First-principles data

compound & symmetry & case & theory & computed direct gap E$_{g}$,dir [eV] \\
\hline
AlAsB$_{2}$P$_{2}$ & P3m1, trigonal & +2.4% uniaxial strain along [0001] & GW (G0W0 from PBE) & 2.441 \\